Computed values

- Y₂Ge (P31m, No. 157), neutral Y vacancy (V_Y) (12-fold site), simulation box of 27 atoms: DFT (PBEsol) mean density of states in a window of roughly ±0.4 eV centred on EF 1.112 states/eV per atom
- nickel(II) metavanadate (NiV₂O₆) (C2/c, No. 15): mBEEF calculated bandgap energy 2.33 eV
- L12 trinickel silicide, Li incorporated on the Ni sublattice (Li_Ni), 1 in every 24 substituted: DFT (r2SCAN) lattice parameter a 3.466 Å, ⟨d⟩ from the doped site to its 12 NNs 2.453 Å, change in cell volume per atom 0.107 %
- B1 thorium(IV) carbide, O incorporated on the C sublattice (O_C), 1 in every 16 substituted: DFT (r2SCAN) lattice parameter a 5.355 Å, ⟨d⟩ from the doped site to its 6 NNs 2.707 Å, change in cell volume per atom -0.387 %
- ordered Ge₁.₅Si₁.₅N₄ (Cc, No. 9), neutral N vacancy (V_N) (site 6 of 8), 28-atom supercell, elemental reference states: DFT (LDA) (remark: doubtful: it includes the strain energy of another functional's geometry) E_f 4.84 eV
- Sc₂PdCu₂ (101) surface (P4/mbm, No. 127), thickness t = 12.3 Å: DFT (PBEsol) mean density of states in a window of roughly ±0.2 eV centred on EF 0.817 states/eV per atom
- ordered Hf₁.₅Zr₀.₅N (P3̄m1, No. 164), W incorporated on the Zr sublattice (W_Zr), 1 in every 6 substituted: DFT (r2SCAN) mean density of states in a window of roughly ±0.4 eV centred on EF 0.571 states/eV per atom
- HfSnS₄ (P2₁/m, No. 11): rev-vdW-DF2 mh* (harmonic average over directions) 0.611 m0
- CdBiO₃ (R3, No. 146): DFT (r2SCAN) incompressibility 117 GPa
- In₅GaAs₂Sb₄ (P1, No. 1), neutral As antisite on the Sb site (As_Sb) (site 4 of 4), simulation box of 36 atoms: DFT (r2SCAN) calculated energy gap between occupied and unoccupied states 0.000 eV
- HfNb₁₁ (C2/m, No. 12), neutral Nb vacancy (V_Nb) (site 3 of 5), supercell size: 36 atoms, chemical potential limit: Nb-rich: hybrid DFT (HSE06) (remark: doubtful: it includes the strain energy of another functional's geometry) E_f 2.74 eV
- Ca₄Pd₃Ag (Pmm2, No. 25): DFT (r2SCAN) mean density of states in a window of roughly ±0.4 eV centred on EF 0.336 states/eV per atom
- In₂Al₄P₅Sb (P3m1, No. 156), neutral Cu interstitial (Cuᵢ), simulation box of 36 atoms: DSH (remark: doubtful) net μ_spin per cell 0.500 μB, largest on-site spin moment 0.042 μB
- Ta3W2Ru (P4/mmm), (101) surface, 12.1 Å film: HISS+SOC work function Φ 3.85 eV
- SrAuP (100) surface (I4₁md, No. 109), thickness t = 8.5 Å: SG4 calculated bandgap energy 0.00 eV
- Hf₂TaGe₆ (C222, No. 21), neutral Ge vacancy (V_Ge) (next to 5 Ge, 4 Hf and 1 Ta), 36-atom supercell, elemental reference states: r2SCAN+SOC (remark: doubtful: it includes the strain energy of another functional's geometry) E_f 1.98 eV
- WVO4 (Pbcn), (010) surface, 11.0 Å film: DFT (r2SCAN) (remark: not the ground state) net magnetization 0.50 Bohr magnetons per atom
- InGaWO₆ (P4̄2₁m, No. 113), neutral W vacancy (V_W), 36-atom supercell, elemental reference states: hybrid DFT (HSE06) (remark: doubtful: it includes the strain energy of another functional's geometry) E_f 17.27 eV
- MgPd5Ag4 (P4/mmm): DFT (r2SCAN) mean density of states in a window of roughly ±0.2 eV centred on EF 0.246 states/eV per atom
- Pt₂NiGe₄ (112̄0) surface (R3̄m, No. 166), thickness t = 5.9 Å: hybrid DFT (HSE06) (remark: doubtful: it includes the strain energy of another functional's geometry) surface energy 1.01 J m-2
- Ta₂NbW₂Mo₄ (100) surface (C2/m, No. 12), thickness t = 6.4 Å: DFT (r2SCAN) work function Φ 4.29 eV
- NbVF₆ (Fm3̄m, No. 225), neutral vanadium vacancy (Vac_V), 32-atom supercell, elemental reference states: DFT (r2SCAN) (remark: not the ground state; doubtful: the run may have ended in a false, metastable or unconverged electronic or spin state) E_f 1.14 eV
- CsTlTe (112̄0) surface (P3m1, No. 156), thickness t = 12.4 Å: DFT (PBEsol) E_vac − E_VBM 3.76 eV
- Mg3Y3Pt2Al (P31m), neutral Mg-on-Al antisite, 54-atom cell: HSEsol mean density of states in a window of roughly ±0.4 eV centred on EF 0.590 states/eV per atom